Within r²SCAN, an In atom (bonded to 6 O; to 7 O without the defect; 2.24 Å from the defect) at an O vacancy (charge +2; the missing O was bonded to 3 In and 1 Zn; nearest metals In at 2.2 Å, In at 2.3 Å, In at 2.6 Å, Zn at 2.7 Å and Ga at 3.1 Å) in amorphous InGaZnO4 cooled from the melt at 3 K/ps (remark: such values missed their lab check, which had only other elements; a learned potential made the glass) is found to have a quadrupole coupling C_Q of ¹¹⁵In of 148 MHz and a field-gradient asymmetry η of 0.54.
splitting of chemisorbed SiH3Br into adsorbed SiH3 and a bromine adatom on Si-terminated WSi2(112) with the tetragonal structure was studied in harmonic transition-state theory on rev-vdW-DF2 (remark: this method missed its lab check on barriers), where its log10 of the forward rate constant in s⁻¹ (200 °C) equals 9.9, its log10 of the forward rate constant in s⁻¹ (300 °C) equals 10.2, its log10 of the forward rate constant in s⁻¹ (400 °C) equals 10.5, its log10 of the backward rate constant in s⁻¹ (300 °C, per site at unit coverages) equals -1.3 and its log10 of the reaction probability per collision from the gas (300 °C) equals -1.9.
Within r2SCAN-D4//ωB97X-D3(BJ), dissociative electron ionisation of an isolated CrO2H2 molecule giving neutral Cr(O)H2, O⁺ and 2 outgoing electrons (remark: not checked against measurements; the double hybrid and the other functionals disagree) is found to have a thermochemical threshold energy at 0 K of 19.15 eV.
Within PBEsol on HSE06 geometries, the N–vacancy complex (N_O–V_O) in wurtzite ZnO (P6_3mc) (charge +2, spin 1/2, about Cs symmetry, nucleus: O with 4 Zn at 1.89 to 2.00 Å, 3.2 Å from the atom with the most spin, mean of 2 alike) is found to have an isotropic ¹⁷O hyperfine coupling a of -0.52 MHz, an axial ¹⁷O hyperfine coupling b (A∥ = a + 2b) of -2.26 MHz, a quadrupole coupling eQVzz/h of ¹⁷O of -1.15 MHz and a net spin on the atom (in its Voronoi cell) of 0.012 electrons.
Within r2SCAN molecular dynamics, the recoil ejection of Cl from the surface of chlorinated monoclinic HfO2(-111), with 2.3 terminal Cl and 6.9 bridging Cl per nm² (kick along the outward normal to the Cl atom, which has 2 Cl-Hf bonds to the surface and lies 0.69 Å below the highest atom, 1.31 nm² cell at 0 K, one trajectory after a recoil of 6.276 eV) is found to have a magnetic moment within the Cl's atomic spheres (at 9.17 fs) of 0.00 μB, a magnetic moment within the Cl's atomic spheres (at 19.6 fs) of 0.00 μB, a magnetic moment within the Cl's atomic spheres (at 29.52 fs) of 0.00 μB, a magnetic moment within the Cl's atomic spheres (at 43.26 fs) of 0.00 μB, a magnetic moment within the Cl's atomic spheres (at 59.35 fs) of 0.00 μB and a magnetic moment within the Cl's atomic spheres (at 77.29 fs) of 0.00 μB.
The reaction [C6H17N2Si]* + Hf(NEtMe)4 → NEtMe* + [C6H17N2Si]Hf(NEtMe)3* (Hf(NEtMe)4 = tetrakis(ethylmethylamido)hafnium) at a full inhibitor layer of bis(dimethylamino)dimethylsilane (bound by SiMe2(NMe2)2 → SiC6H17N2* + ½ H2; 1.9 per nm²), less one molecule per cell, on bare Ru(0001) slab (1.57 nm² cell) was studied in optB88-vdW//r2SCAN+rVV10 (remark: not checked against measurements; from a constrained structure, not a true saddle), where its transition-state energy (relative to the separated reactants) equals 1.31 eV and its activation barrier (from the adsorbed state) equals 2.89 eV.
Within rev-vdW-DF2, the reaction RhCp(CO)2* → RhCp(CO)* + CO* on Rh(111) precovered with 1.9 (Cp) per nm² (1.57 nm² cell) (remark: this method missed its lab check on clean surfaces' barriers) is found to have an activation barrier from the adsorbed reactant of 0.09 eV, an energy of the transition state relative to the gas-phase reactant of -3.07 eV and an energy of the transition state less that on the clean surface, both relative to the gas of 0.06 eV.
LaPdGa6 (P4/mmm) (r2SCAN structure) was studied in GGA-PBEsol, where its product ρλ of resistivity and mean free path (constant mean free path, along a) equals 13.9 ×10⁻¹⁶ Ω m², its product ρλ of resistivity and mean free path (constant mean free path, along c) equals 29.0 ×10⁻¹⁶ Ω m² and its product ρλ of resistivity and mean free path (constant mean free path, from the conductivity's mean over directions) equals 16.8 ×10⁻¹⁶ Ω m².
the reaction cyclo[C(CH2CH3)CH2CH2CHCH]* → EtCpH* + H* on Ir(211) (EtCpH: 1-ethylcyclopentadiene) was studied in r2SCAN+rVV10//rev-vdW-DF2 (remark: the same calculation in rev-vdW-DF2 missed its lab check), where its activation barrier from the adsorbed reactant equals 0.10 eV.
The reaction O-H* + AlCl3 → O-AlCl2* + HCl on amorphous SiO2 with 4.1 OH per nm² (1.45 nm² cell, gas at 10 Pa) was studied in transition-state theory on ωB97M-V//r2SCAN+rVV10 (remark: r2SCAN+rVV10 missed its lab check on sticking probabilities; one patch of a glass that a learned potential made; the adsorbed and transition states count from slightly different forms of the surface; the slab has a lower form), where its log10 of the net rate per site in s⁻¹, ignoring competing reactions (150 °C) equals 3.9, its log10 of the net rate per site in s⁻¹, ignoring competing reactions (250 °C) equals 4.3, its log10 of the net rate per site in s⁻¹, ignoring competing reactions (350 °C) equals 4.3 and its log10 of the net rate per site in s⁻¹, ignoring competing reactions (450 °C) equals 4.2.
Within transition-state theory on ωB97M-V//r2SCAN+rVV10, the reaction [C6H6N]* + AlMe2(OiPr) → Me* + [C6H6N]AlMe(OiPr) (AlMe2(OiPr) = isopropoxodimethylaluminium) at a full inhibitor layer of aniline (bound by aniline + OH* → C6H6N* + H2O; 4.5 per nm²) on amorphous Al2O3 with 7.2 OH/nm² (1.11 nm² cell, gas at 10 Pa) (remark: not checked against measurements; a higher saddle may lie on the way; an unconfirmed saddle; one patch of a glass that a learned potential made; the slab has a lower form; with estimated vibrations) is found to have a log10 of the net rate per site in s⁻¹, ignoring competing reactions (150 °C) of -29.8, a log10 of the net rate per site in s⁻¹, ignoring competing reactions (250 °C) of -25.1 and a log10 of the net rate per site in s⁻¹, ignoring competing reactions (350 °C) of -21.9.
An In atom (bonded to 5 O at 2.06 to 2.25 Å) in amorphous In-Ga-Zn-O (In:Ga:Zn = 3:1:2) (defect-free, quenched sample 5) was studied in r²SCAN (remark: such values missed their lab check, which had only other elements; a learned potential made the glass; the sign means little, as η is near 1), where its quadrupole coupling C_Q of ¹¹⁵In equals 262 MHz and its field-gradient asymmetry η equals 0.94.